Calculated properties

1. Ba2Li2MoO6 [C2/m], spin-unpolarized: r²SCAN density ρ 5.51 g/cm³, cohesive energy 5.30 eV atom⁻¹
2. hexagonal PbPt: r2SCAN+rVV10 density ρ 15.22 g/cm³, energy relative to the most stable decomposition products -62 meV/atom, cohesive energy 4.90 eV atom⁻¹, density of states at the Fermi energy 0.45 per eV per atom
3. Cl6NaTaXe2 [Fm-3m]: r2SCAN+rVV10 density ρ 3.74 g/cm³, energy relative to the most stable decomposition products 64 meV/atom, cohesive energy 3.14 eV atom⁻¹
4. H2KO4Ta [P31m]: r²SCAN density ρ 5.07 g/cm³, cohesive energy 5.28 eV atom⁻¹
5. elpasolite caesium silver indium chloride: r2SCAN+rVV10 density ρ 4.11 g/cm³, energy relative to the most stable decomposition products -20 meV/atom, cohesive energy 3.28 eV atom⁻¹
6. PtSeS [P212121]: r2SCAN+rVV10 density ρ 7.91 g/cm³, energy relative to the most stable decomposition products 112 meV/atom, cohesive energy 4.30 eV atom⁻¹
7. GeWO4 [C2/c]: r2SCAN+D4 density ρ 6.99 g/cm³, energy relative to the most stable decomposition products 88 meV/atom, density of states at the Fermi energy 0.03 per eV per atom
8. Er4Pb4Se11Sr [C2/m]: GGA-PBEsol density ρ 7.48 g/cm³